r²SCAN predicts that substitutional Ta on the Ni site in amorphous Ni55W45 (site average) (remark: not checked against measurements; a learned potential made the glass; only 1 site gave a value; sites were chosen for an easy hop of the host's atom) has an Em (hop into adjacent Ni vacancy) of 0.13 eV.